Within r2SCAN+rVV10, the reaction O-BMe2* + NH3 → O-BMe(NH2)* + CH4 (co-reactant's ligand exchange; following O-H* + BMe3 → O-BMe2* + CH4; the grafted B is bonded to one O of the surface) on OH-terminated α-cristobalite SiO2(101) with 4.9 OH nm⁻² as single silanols (1.63 nm² cell) is found to have a ΔZPE‡ relative to the adsorbed pre-reaction complex of -0.11 eV, a ZPE correction to the TS energy (relative to separated reactants) of 0.08 eV, a ΔZPE_ads (pre-reaction state) of 0.19 eV and a ZPE contribution to ΔE_rxn (separated products relative to separated reactants) of 0.07 eV.
The ligand transfer Cl* + H(Me2amd) → Me2amd* + HCl (Me2amd = N,N'-dimethylacetamidinate), which hands Me2amd to a top La atom (originally bonded to 8 Cl) on (10-10) LaCl3 surface (1.96 nm² cell) was studied in r2SCAN+rVV10, where its change in zero-point energy from the adsorbed state to the transition state equals -0.20 eV, its ZPE correction to the transition-state energy (vs. separated reactants) equals -0.10 eV, its change in zero-point energy on adsorption, before reaction equals 0.1 eV and its ZPVE correction to ΔE_rxn (separated products relative to separated reactants) equals -0.12 eV.
Within r2SCAN+rVV10, the etch step NF3(g) → F (on 1 Mg) + NF2 (on 3 Mg and 1 O), with the surface's O-Mg and Mg-O parted (NF3 breaking its N-F bond) on clean MgO(100) surface (1.41 nm² cell) is found to have a vibrational zero-point correction to ΔE‡ with respect to the pre-reaction adsorption complex of -0.06 eV, a zero-point energy correction to the TS energy with respect to the isolated reactants of -0.03 eV, a vibrational zero-point correction to ΔE_ads of the unreacted molecule of 0.03 eV and a ZPE correction to ΔE_rxn (product relative to separated reactants) of 0.01 eV.
Within r2SCAN+rVV10, the reaction OH* + H2O2 → OOH* + H2O (surface group's replacement) on hydroxylated TiO2 (anatase) (001), 4.7 terminal OH/nm^2 (1.28 nm² cell) is found to have a ΔE_ZPE of the intrinsic activation barrier (adsorbed state → TS) of -0.09 eV, a ZPE correction to the transition state energy, referenced to the separated reactants of 0.01 eV, a zero-point vibrational contribution to ΔE_ads in the pre-reaction state of 0.10 eV and a ZPE(separated products) − ZPE(separated reactants) of -0.02 eV.